First-principles data

With r2SCAN, we obtain for interstitial F in Ta5N6 (P63/mcm) (most stable site, F next to 6 N and 2 Ta) (remark: the real crystal is probably full of vacancies, unlike this ideal one; rough, from a coarse k-mesh) a defect relaxation volume of 6.8 Å³.